Simulation summary

With GGA-PBEsol, we obtain for VFeNi6 [Fm-3m] (remark: doubtful) an electronic DOS in a window of about ±0.2 eV centered on the Fermi energy of 0.743 states/eV per atom and a spin polarization near the Fermi level of -0.18 %.
Calculations on BiAsO4 [P-4m2] (on the lattice of BiVO4) with WC yield an electronic DOS in a window of about ±0.2 eV centered on the Fermi energy of 0.492 states/eV per atom.